crystal	system	functional	total spin-up minus spin-down population of the Al atoms [electrons]	total spin-up minus spin-down population of the H atoms [electrons]	total spin-up minus spin-down population of the Hf atoms [electrons]	total spin-up minus spin-down population of the O atoms [electrons]
sapphire (Al<sub>2</sub>O<sub>3</sub>)	Hf–H defect pair (Hf<sub>Al</sub>–H<sub>i</sub>), defect charge -1, electron spin 1/2, point symmetry ~C1	HSE06 hybrid DFT	0.06	0.07	0.58	0.29